Computed values

* Nd2Re3B6 [C2/c]: r2SCAN Nd 5d orbital occupancy per atom 2.2, normalized first moment of the occupied Nd 5d projected density of states about EF -3.12 eV, Re 5d orbital occupancy per atom 5.8, normalized first moment of the occupied Re 5d projected density of states about EF -3.25 eV, B 2p orbital occupancy per atom 2.4, normalized first moment of the occupied B 2p projected density of states about EF -4.43 eV
* Ta6NbW [Cmmm]: r2SCAN density of states at the Fermi level 1.15 per eV per atom
* InGa12Al6 [R-3m]: r2SCAN enthalpy of formation 0.08 eV per atom
* Ag6Cl5F [C2/m]: r2SCAN EFG Vzz (F) -0.21 ×10²¹ V/m², EFG asymmetry parameter η at the F site 0.23
* KCdCl2F [P2_1/m]: r2SCAN+rVV10 shifted to the HSE06 gap refractive index in the long-wavelength limit 1.68, electronic dielectric constant 2.82, index of refraction at 589 nm 1.70, double refraction at long wavelengths 0.060, Δn(589 nm) 0.066, Abbe number 43
* ScAl [Pbcm]: r2SCAN enthalpy of formation -0.46 eV per atom
* ZrMnCoSi2 [I-4m2]: r2SCAN TC 763 K, magnetic transition temperature (MFA) 1340 K, Curie–Weiss θ 400 K, magnon band width 1120 meV
* C4H10CuN12 [P2_1/c]: r2SCAN+rVV10 E above hull 300 meV atom⁻¹, atomisation energy per atom 4.20 eV per atom, volumetric mass density 2.10 g/cm3